CsAgF3 (I4/mcm, no. 140), (1 0 1) surface plane, outermost layer a half-occupied layer of F, subsurface a half-occupied layer of Ag, a half-occupied layer of F and CsF, from the bulk band edges; DFT (r2SCAN); electron affinity (EA) 6.10 eV
Cu3V2O9(O2) (C2/m, no. 12), (0 0 1) surface plane, outermost layer a half-occupied layer of O, subsurface O, 3 Cu, O, O, 2 O, V and O, from the bulk band edges; DFT (r2SCAN); electron affinity (EA) 6.27 eV
Nd3CuGeS7 (P63, no. 173), (11-20) surface plane, outermost layer Nd, subsurface NdS, from the bulk band edges; DFT (r2SCAN) (remark: 4f levels left out); electron affinity (EA) 2.29 eV
CuCr2O4 (I41/amd), (110) surface, ending in half a plane of Cu over 2 O, from the bulk band edges; hybrid DFT (HSE06); electron affinity (EA) 4.40 eV
SrIn2Se4 (Fddd), (010) surface, ending in half a plane of Sr over Se, from the bulk band edges; r2SCAN+rVV10; electron affinity (EA) 2.59 eV
double perovskite Ba2YBiO6 (Fm-3m, no. 225), (1 0 0) surface plane, outermost layer YBiO4, subsurface Ba2O2, from the bulk band edges; hybrid DFT (HSE06); electron affinity (EA) 2.09 eV
MgGaO(BO3) (Pnma, no. 62), (1 0 2) surface plane, outermost layer MgGa, subsurface MgGaO8, from the bulk band edges; hybrid DFT (HSE06); electron affinity (EA) 2.63 eV
EuAl3(BO3)4 (C2, no. 5), (1 1 0) surface plane, outermost layer O, subsurface O and Al, from the bulk band edges; DFT (r2SCAN); electron affinity (EA) 7.00 eV